Compound; Symmetry; experimental value; Theory; Result
trigonal Br7 Se1 Ta3; P3m1, #156; -; the Bethe-Salpeter equation (on r2SCAN's bands); "total oscillator strength f_tot of the first bright exciton 0.15 per nm³; E(S_1) − E(T_1) 408.1 meV; BSE binding energy of the lowest singlet exciton 0.573 eV; energy of the first bright exciton relative to the lowest singlet exciton 0.000 meV"
monoclinic thallium indium sulfide; -; -; r2SCAN+rVV10; "mass per unit volume 5.90 g/cc; decomposition energy (negative if stable) 35 meV per atom; cohesive energy E_c 3.47 eV/atom"
tetragonal Ag1 Cr2 Li3 O8; P4̄, #81; -; the Bethe-Salpeter equation (on r2SCAN's bands); "BSE binding energy of the lowest singlet exciton 1.730 eV; energy of the first bright exciton relative to the lowest singlet exciton 287 meV; total oscillator strength f_tot of the first bright exciton 0.73 per nm³; f_osc (first bright exciton, optimal polarization) 1.1 per nm³; E(S_1) − E(T_1) 256.1 meV"
monoclinic scandium(III) bromide; C2/m, #12; -; r2SCAN+D4; magnetic moment per atom 0.00 μ_B/atom
cubic Li1 Sb1 Si1; F4̄3m, #216; -; r2SCAN; "smallest principal value of ħω_p 4.51 eV; solar-weighted absorptance of a planar surface 11 %; negative of the ratio of the real to the imaginary part of the permittivity at 250 nm 0.00; reflectance at 250 nm 19 %; luminous transmittance in daylight (10 nm film) 20 %"
cubic In1 N1 Th3; Pm3̄m, #221; -; phonons alone in PBEsol, at 300 K; electron λ_mfp(300 K) 4.9 nm
orthorhombic lead monosulfide; Cmcm, #63; PbS (cubic, Fm-3m): density 7.5 g/cm³; rev-vdW-DF2; "mass per unit volume 7.61 g/cc; decomposition energy (negative if stable) 38 meV per atom"
monoclinic Ca1 Ge1 Sn3 Te5; Cm, #8; -; r2SCAN+rVV10; "electron DOS mass 0.43 m₀; effective electron mass m_n* in the direction of lowest mass 0.07 m₀; maximum directional electron effective mass 1.27 m₀; vertical energy gap from the conduction band edge to the next band up 0.37 eV; DOS effective mass m_d* for holes 0.30 m₀; smallest principal effective mass of holes 0.05 m₀"
triclinic Br4 Cl1 O3 Y1; P1̄, #2; -; r2SCAN, of the electrons alone; "linear birefringence 0.747; refractive index (RI) 2.093"
orthorhombic Pd1 Rb2 Se2; Immm, #71; -; an optimally tuned hybrid (PBE-based, with a spin-orbit correction); computed optimally tuned hybrid-functional separation between the lowest direct gap and the fundamental gap 0.72 eV
cubic H3 Ir1 Lu1; Pm3̄m, #221; -; r2SCAN; atomic volume 9.5 Å³/atom
AgCdGaTe3; Cm; -; HSE06+D3; computed E_g 0.84 eV